Computed values

Compound & Symmetry & System & Theory & Remark & Defect formation energy [eV] \\
\hline
Sn3Si11 & I-4m2 & neutral Si-on-Sn antisite (site 1 of 2), 28-atom cell, Sn-rich & DFT-r2SCAN & - & -0.5 \\
cubic Mg$_2$ZrRh & F$\bar{4}$3m & Vac$_{\mathrm{Rh}}^{×}$ center, 32-atom cell, from the pure elements & DFT-r2SCAN & - & 3.2 \\
rhombohedral Ca$_4$Ag$_3$Ge & R$\bar{3}$m & B$_{\mathrm{i}}^{×}$ center, 32-atom cell, from the pure elements & DFT-HSE06 & doubtful: it includes the strain energy of another functional's geometry & 2.2 \\
monoclinic Ga$_2$Se$_2$Te & Cc & Vac$_{\mathrm{Te}}^{×}$ center, 40-atom cell, from the pure elements & DFT-PBEsol & - & 2.1 \\
cubic HfAg$_3$S$_4$ & P$\bar{4}$3m & Vac$_{\mathrm{S}}^{×}$ center, 32-atom cell, from the pure elements & DFT-PBEsol & - & 1.5 \\
triclinic MgMnVP$_2$O$_8$F$_2$ & P$\bar{1}$ & Va$_{\mathrm{F}}^{×}$ center, 30-atom cell, from the pure elements & DFT-PBEsol & - & 4.9 \\
monoclinic LaAgGeTe$_3$ & P2$_1$/m & Te$_{\mathrm{Ge}}^{×}$ center, 24-atom cell, from the pure elements & WC & doubtful: it includes the strain energy of another functional's geometry & 1.4 \\
orthorhombic Sr$_3$LaTaAl$_3$O$_{12}$ & Amm2 & Vac$_{\mathrm{Sr}}^{×}$ center (site 1 of 2), 40-atom cell, from the pure elements & MACE-MPA-0 (machine-learned potential) & - & 8.7 \\
orthorhombic HfSnO$_4$ & Cmmm & O$_{\mathrm{i}}^{×}$ center, 48-atom cell, from the pure elements & r2SCAN+D3(BJ) & - & 1.8 \\
SrCa3Zn8 & Cm & neutral N interstitial, 36-atom cell, from the pure elements & DFT (LDA) & doubtful: it includes the strain energy of another functional's geometry & -1.2 \\
MgCu5 & R32 & neutral H interstitial, 24-atom cell, Mg-rich & PET-OMat-S (machine-learned potential) & - & 0.3 \\
cubic Y$_4$PdGa$_{12}$ & Im$\bar{3}$m & Ga$_{\mathrm{Y}}^{×}$ center, 34-atom cell, from the pure elements & SevenNet-l3i5 (machine-learned potential) & - & 2.7 \\
hexagonal CrNiP & P$\bar{6}$2m & Ni$_{\mathrm{Cr}}^{×}$ center, 27-atom cell, from the pure elements & DFT-HSE06 & doubtful: it includes the strain energy of another functional's geometry & 0.2 \\
TeSe2 & C2 & neutral Te-on-Se antisite, 24-atom cell, Te-rich & DFT (LDA) & doubtful: it includes the strain energy of another functional's geometry & 0.0 \\
Rb2CrH5 & P4/mmm & neutral Cr vacancy, 32-atom cell, from the pure elements & TM & not the ground state; doubtful: it includes the strain energy of another functional's geometry & 0.9 \\
trigonal HfTaNbN$_3$ & P3m1 & Vac$_{\mathrm{Nb}}^{×}$ center (site 2 of 2), 48-atom cell, from the pure elements & BEEF-vdW & doubtful: it includes the strain energy of another functional's geometry & 3.0 \\
tetragonal yttrium oxychloride & P4/nmm & Vac$_{\mathrm{Cl}}^{×}$ center, 24-atom cell, from the pure elements & r2SCAN+rVV10 & doubtful: it includes the strain energy of another functional's geometry & 4.7 \\
cubic K$_2$TaSnO$_6$ & Fm$\bar{3}$m & Vac$_{\mathrm{O}}^{×}$ center, 30-atom cell, from the pure elements & DFT-r2SCAN & doubtful: it includes the strain energy of another functional's geometry & 0.0 \\
orthorhombic TaO$_2$F (tantalum dioxyfluoride) & Imma & Vac$_{\mathrm{O}}^{×}$ center (site 1 of 2), 32-atom cell, from the pure elements & MS-B86bl & doubtful: it includes the strain energy of another functional's geometry & 5.7 \\
tetragonal LaMn$_4$Al$_8$ & I4/mmm & La$_{\mathrm{i}}^{×}$ center, 26-atom cell, from the pure elements & DFT-HSE06 & not the ground state; doubtful: it includes the strain energy of another functional's geometry & 7.7 \\
Hf2ZrS4Se2 & P3m1 & neutral S interstitial, 36-atom cell, from the pure elements & MACE-MPA-0+D3(BJ) (machine-learned potential) & - & 1.1 \\
hexagonal La$_3$Pt$_2$NiZn$_3$ & P$\bar{6}$2m & Vac$_{\mathrm{Pt}}^{×}$ center, 27-atom cell, from the pure elements & DFT-r2SCAN & - & 2.3 \\
B8 aluminum phosphide & - & Vac$_{\mathrm{Al}}^{×}$ center, 72-atom cell, P-rich & WC & doubtful: it includes the strain energy of another functional's geometry & 1.8 \\
hexagonal Ti$_4$Ir$_3$ & P6$_3$/m & Ir$_{\mathrm{Ti}}^{×}$ center (next to 5 Ir and 7 Ti), 28-atom cell, Ti-rich & DFT-PBEsol & - & 1.4 \\